Calculated properties

At the GGA-PBEsol level, Al3P2As [P3m1, no. 156] shows a static relative permittivity of 10.8. According to r²SCAN, FePtNi10 [C2/m, no. 12] (-1.6% uniaxial strain along [010]) has an average DOS within approximately ±0.4 eV of the Fermi level of 0.948 states/eV per atom, a spin polarization near the Fermi level of -69.81 %, a max. atomic spin moment m_s of 3.244 Bohr magnetons, a total energy per atom referenced to zero strain of 1.470 meV atom⁻¹ and a uniaxial tensile stress (negative in compression) of -2.613 GPa. According to r2SCAN+D3(BJ), ordered PtSe1.2Te0.8 [P3m1, no. 156] (+2.25% uniaxial strain along [11-20]) has a mean atomic volume of 22.2 A^3/atom. At the PET-OMat-S (machine-learned potential) level, Ga3AlSb3As [Pm, no. 6] shows a polycrystalline shear modulus in the Voigt-Reuss-Hill approximation of 29.46 GPa, a Young's modulus E in the Hill approximation of 73.14 GPa, a maximum phonon frequency at Γ (simulation cell) of 317.3 cm-1, a mixing energy relative to Ga3AlAs4 and Ga3AlSb4 in the Pm structure of 26.38 meV atom⁻¹, a VRH Poisson's ratio of 0.241 and an estimated Vickers hardness (empirical correlation) of 4.449 GPa.